Simulation summary

| Crystal | Case | Functional | Remark | Result |
|---|---|---|---|---|
| amorphous Ga2O3 | O atom (bonded to 4 Ga; 3.01 Å from the defect) at interstitial H (charge +1; as a hydroxyl; nearest metals Ga at 2.5 Å, Ga at 2.5 Å, Ga at 2.6 Å, Ga at 2.8 Å and Ga at 2.8 Å) | r2SCAN meta-GGA | not checked against measurements; a learned potential made the glass; without the cell's charged background, about 0.2 eV higher per unit of positive charge; with the core hole its sign may differ | initial-state O 1s binding-energy shift (relative to its element's mean in the defect-free film) 0.52 eV; initial-state O 1s binding-energy shift (relative to the same atom without the defect) 0.04 eV |
| amorphous In-Ga-Zn oxide (In:Ga:Zn = 1:3:2) | In atom (with a share of the trapped electrons; neighbours O at 2.15, 2.26, 2.30, 2.37 and 2.62 Å; nearest metal In at 2.90 Å; 2.84 Å from the defect) at interstitial H (charge -1; as a hydroxyl; nearest metals Zn at 2.6 Å, Zn at 2.7 Å, Ga at 2.7 Å, In at 2.8 Å and Ga at 2.9 Å) | r2SCAN ΔSCF | not checked against measurements; a learned potential made the glass; metals trap two of the electrons, and in HSE06 such forms are almost never as stable as charge +1; without the cell's charged background, about 0.2 eV higher per unit of positive charge | core-level In 3d binding-energy shift (relative to its element's mean in the defect-free film) 0.10 eV |
| (10-10) surface of LaCl3 | top La atom (originally bonded to 8 Cl) carrying 3 CF3COO (the surface has 3 Cl fewer), 1.96 nm² supercell | r2SCAN+rVV10 | - | Bader charge of the La atom 2.24 e; total Bader charge of the ligands -2.35 e; outward displacement of the La atom -0.02 Å; length of the La atom's shortest bond to the surface 2.90 Å; number of the La atom's remaining bonds to the surface 5 |
| added chlorine atom in amorphous TaC | in one cell, at the highest saddle of the easiest endless path, with nearby atoms Ta 2.36, Ta 2.39, Ta 2.44, C 2.50, C 2.50, Ta 2.86, Ta 2.97 Å away, without zero-point energy | RPBE on rescaled r2SCAN geometries | not checked against measurements; a site's energy may be too low, if the glass itself settled; a most stable site has a host atom moved to another place, and a lower one may have been missed; an unconverged hop may be higher; for H in metallic glasses such barriers are mostly above the measured ones; a learned potential made the glass | activation energy of diffusion 3.74 eV |